Calculated properties

compound & space group & case & method & remark & result \\
\hline
orthorhombic BC3W3 & Imm2 & - & optB88-vdW & - & density of electronic states g(E) within roughly 0.2 eV on either side of the Fermi level 0.507 states/eV per atom \\
hexagonal Al2IrMg4Pt & P-6m2 & +1% biaxial strain in the (0001) plane & r2SCAN & - & density of electronic states g(E) within roughly 0.2 eV on either side of the Fermi level 0.459 states/eV per atom; mean in-plane stress σ∥ (positive = tensile) 2.271 GPa \\
AuCu2Sn4 & C2/m & - & rev-vdW-DF2 & - & density of electronic states g(E) within roughly 0.2 eV on either side of the Fermi level 0.376 states/eV per atom \\
orthorhombic CdGa2MgNi4 & Cmmm & - & PBEsol & doubtful: it relaxed to a cell whose proportions differ from the given one's by over 8% & density of electronic states g(E) within roughly 0.2 eV on either side of the Fermi level 0.582 states/eV per atom; Hill-averaged shear modulus GH 34.68 GPa; Young's modulus E in the Hill approximation 96.39 GPa; ν (Hill average) 0.390; polycrystalline P-wave velocity 4.816 km s⁻¹; transverse sound velocity vt of the polycrystalline aggregate 2.047 km s⁻¹ \\
A15 Nb3Ge & Pm-3n & -1.5% biaxial strain in the (111) plane & MS2 & doubtful: the cells may differ in a second way, such as a distortion that only some of them made, so their differences needn't come from the stated change & density of electronic states g(E) within roughly 0.2 eV on either side of the Fermi level 1.258 states/eV per atom \\
tetragonal MgSi2SrZn & P42/mmc & - & PBEsol & - & density of electronic states g(E) within roughly 0.2 eV on either side of the Fermi level 0.318 states/eV per atom; Hill-averaged shear modulus GH 39.41 GPa; Young's modulus E in the Hill approximation 97.32 GPa; C11 115.7 GPa; C12 25.74 GPa; C13 39.38 GPa \\
tetragonal Co2HfSi2 & I4/mmm & +3% uniaxial strain along [110], other dimensions held & HSE06 & - & density of electronic states g(E) within roughly 0.2 eV on either side of the Fermi level 0.295 states/eV per atom \\
tetragonal AgFeP & P4/nmm & at 1.5 GPa & TPSS & - & density of electronic states g(E) within roughly 0.2 eV on either side of the Fermi level 0.293 states/eV per atom \\
tetragonal Au5GeZn4 & P4/mmm & at 4 GPa & mBEEF & - & density of electronic states g(E) within roughly 0.2 eV on either side of the Fermi level 0.216 states/eV per atom \\
orthorhombic Co4FeNi3 & Pmm2 & - & BLYP & - & density of electronic states g(E) within roughly 0.2 eV on either side of the Fermi level 1.031 states/eV per atom; spin polarisation in the vicinity of the Fermi level -70.58 %; highest spin magnetic moment among all atomic sites 2.524 Bohr magnetons \\
tetragonal Ge2HfNiPd2 & P-4m2 & on the lattice of TiPd2NiGe2 & PBEsol & - & density of electronic states g(E) within roughly 0.2 eV on either side of the Fermi level 0.635 states/eV per atom \\
tetragonal AgNOZr & P4/mmm & - & HSE06 & - & density of electronic states g(E) within roughly 0.2 eV on either side of the Fermi level 0.179 states/eV per atom; average Fermi velocity 7.596 10⁵ m/s \\
Ga2TeS & P4/mmm & on the lattice of Al2TeS & LDA & - & density of electronic states g(E) within roughly 0.2 eV on either side of the Fermi level 0.345 states/eV per atom; average Fermi velocity 8.734 10⁵ m/s \\
trigonal CMg2NTi4 & P-3m1 & -2% uniaxial strain along [0001] & PBEsol & - & density of electronic states g(E) within roughly 0.2 eV on either side of the Fermi level 0.703 states/eV per atom; total energy per atom referenced to zero strain 3.720 meV atom⁻¹; uniaxial stress (tension positive) -4.052 GPa \\
tetragonal LuScSi & I4/mmm & -1% biaxial strain in the (001) plane & rMS-RPBEl & - & density of electronic states g(E) within roughly 0.2 eV on either side of the Fermi level 1.075 states/eV per atom; total energy per atom referenced to zero strain 3.242 meV atom⁻¹; mean in-plane stress σ∥ (positive = tensile) -1.847 GPa \\
tetragonal AlBaIn2Mn & P4/mmm & - & HSE06 & - & density of electronic states g(E) within roughly 0.2 eV on either side of the Fermi level 0.268 states/eV per atom \\
orthorhombic CsHgSe2Zn & Cmme & - & r2SCAN & - & density of electronic states g(E) within roughly 0.2 eV on either side of the Fermi level 0.640 states/eV per atom \\
hexagonal FeP2Ta6 & P-62m & +3.38% shear strain between [1-100] and [11-20] & LDA & - & density of electronic states g(E) within roughly 0.2 eV on either side of the Fermi level 0.704 states/eV per atom \\
cubic Ir2MnZn & Fm-3m & - & WC & not the ground state & density of electronic states g(E) within roughly 0.2 eV on either side of the Fermi level 0.668 states/eV per atom; average Fermi velocity 2.764 10⁵ m/s; spin polarisation in the vicinity of the Fermi level 89.20 %; highest spin magnetic moment among all atomic sites 2.872 Bohr magnetons \\
tetragonal Ni2PdZn & P4/mmm & on the lattice of PdNi2Al & PBEsol+SOC & - & density of electronic states g(E) within roughly 0.2 eV on either side of the Fermi level 1.008 states/eV per atom; highest spin magnetic moment among all atomic sites 0.482 Bohr magnetons; magnitude of the largest atomic orbital magnetic moment 0.034 Bohr magnetons \\
tetragonal Pd2Ti & I4/mmm & at 15 GPa & PBEsol & - & density of electronic states g(E) within roughly 0.2 eV on either side of the Fermi level 0.641 states/eV per atom; average Fermi velocity 3.523 10⁵ m/s \\
rhombohedral GaNiO6Si2 & R3 & - & r2SCAN & - & density of electronic states g(E) within roughly 0.2 eV on either side of the Fermi level 0.523 states/eV per atom; spin polarisation in the vicinity of the Fermi level -94.19 %; highest spin magnetic moment among all atomic sites 1.085 Bohr magnetons \\
hexagonal Al3NiY3Zn2 & P-62m & - & WC & - & density of electronic states g(E) within roughly 0.2 eV on either side of the Fermi level 0.696 states/eV per atom \\
hexagonal CaLa2Zn6 & P6/mmm & +1.5% uniaxial strain along [0001], other dimensions held & PBEsol & - & density of electronic states g(E) within roughly 0.2 eV on either side of the Fermi level 0.814 states/eV per atom \\